Computed values

We ran r²SCAN+rVV10//PBE0-D3(BJ) on the gas-phase reaction Al(N(CH3)2)2I → Al(N(CH3)2)I + N(CH3)2 (remark: not checked against measurements) and found that its 298 K enthalpy of reaction is 341.3 kJ/mol.